{"formula": "tetragonal MnPt4Ni5", "sg": "P4/m, no. 83", "case": "(110) face, 8.4 Å film", "xc": "GGA-PBEsol", "magnetic moment [μB per atom]": 0.76}
{"formula": "triclinic MgCoZn11", "sg": "P-1, no. 2", "case": "neutral vacancy on the Zn sublattice (next to 2 Co and 8 Zn), 26-atom cell", "xc": "HISS", "density of electronic states g(E) within roughly 0.4 eV on either side of the Fermi level [states/eV per atom]": 0.235}
{"formula": "MoCuAl4", "sg": "P4/mmm", "case": "(101) surface, 6.7 Å film", "xc": "GGA-PBEsol", "remark": "doubtful: the cells may differ in a second way, such as a distortion that only some of them made, so their differences needn't come from the stated change", "workfunction [eV]": 4.31}
{"formula": "trigonal K2PbSnAs2", "sg": "P3m1, no. 156", "xc": "PET-MAD-S 1.6+D3(BJ) (machine-learned potential)", "elastic stiffness c44 [GPa]": 22.17, "Poisson's ratio ν_H in the Hill approximation": 0.241, "longitudinal wave velocity of the polycrystalline aggregate [km s⁻¹]": 3.302, "speed of sound (shear waves, polycrystal) [km s⁻¹]": 1.928, "elastic Debye temperature θ_D [K]": 202.2}
{"formula": "SrRuP2O8", "sg": "C2/m", "case": "Ge substituting for P, 1 in 6", "xc": "r2SCAN meta-GGA", "computed widest DOS gap near the Fermi level E_F [eV]": 0.768, "computed energy separation between the highest filled and lowest empty states [eV]": 0.000}
{"formula": "AuBi", "case": "(110) thin film, about 10 Å thick, with Ag for the outermost Au", "xc": "r2SCAN meta-GGA", "workfunction [eV]": 4.37}
{"formula": "orthorhombic V3Mo", "sg": "Cmcm, no. 63", "case": "(110) face, 14.6 Å film", "xc": "OFR2", "workfunction [eV]": 4.05}
{"formula": "Pt5Ag6", "sg": "C2/m", "xc": "GGA-PBEsol", "E_f [eV atom⁻¹]": 0.00}
{"formula": "LaCo3Ga2", "sg": "P6/mmm", "xc": "GGA-PBEsol", "density of electronic states g(E) within roughly 0.4 eV on either side of the Fermi level [states/eV per atom]": 1.073, "spin polarization ratio near the Fermi energy [%]": -15.68, "maximum atom-resolved spin moment [μB]": 0.347}
{"formula": "rhombohedral Sc4RhCu2Ga", "sg": "R-3m, no. 166", "case": "(10-10) face, 6.6 Å film", "xc": "r2SCAN meta-GGA", "density of electronic states g(E) within roughly 0.2 eV on either side of the Fermi level [states/eV per atom]": 0.633}
{"formula": "Mg3MoN4", "sg": "Pmn21", "case": "Ga substituting for Mg (site 1 of 2), 1 in 12", "xc": "GGA-PBEsol", "substitutional energy [eV]": 2.32}
{"formula": "orthorhombic Sr2Ca2SO3", "sg": "Imm2, no. 44", "xc": "vdW-DF-C09", "remark": "doubtful: the cell and its end members may not have kept one structure", "enthalpy of mixing ΔH_mix from the I41/amd end members SrCaO2 and SrCaS2 [meV per atom]": 177.6}
{"formula": "hexagonal RbVBr3", "sg": "P6_3/mmc, no. 194", "xc": "OFR2", "magnetic moment [μB per atom]": 0.60}
{"formula": "hexagonal Ba2Mg6Si3", "sg": "P-62m, no. 189", "xc": "LAK", "atomic volume [Å3/atom]": 26.0}
{"formula": "Ta2Nb", "sg": "P-3m1", "case": "(10-10) surface, 12.0 Å film", "xc": "LDA (VWN)", "remark": "doubtful: it includes the strain energy of another functional's geometry", "E_surf [J/m^2]": 3.01}
{"formula": "monoclinic Hf3Ta4NbC8", "sg": "Cm, no. 8", "case": "neutral Nb antisite on the Hf site (site 2 of 3), 48-atom cell", "xc": "HSE06 hybrid DFT", "density of electronic states g(E) within roughly 0.4 eV on either side of the Fermi level [states/eV per atom]": 0.233}